- single fluorine atom substituted into the aluminum lattice 2.4 Å beneath the (111) face, fluorine relaxes away from the ideal site: rev-vdW-DF2 (remark: this method missed its lab check on pure metals; metastable, as the impurity lies lower away from the site) F_Al defect formation energy with chemical potentials fixed by gas-phase HF minus ½ H2 for F and the elemental solid for Al -0.13 eV, segregation energy relative to the equivalent site 4.7 Å below the surface (negative if this site is favored) -0.16 eV